DFT results

Crystal & System & Functional & Remark & Quadrupole coupling C_Q of ¹⁷O [MHz] \\
\hline
amorphous oxide with a metal composition of In:Ga:Zn = 3:2:1 & O atom (bonded to 3 Ga at 1.83 to 1.88 Å), pristine structure from quench run 8 & HSE06 on r²SCAN geometries & such values missed their lab check; a learned potential made the glass & 5.95 \\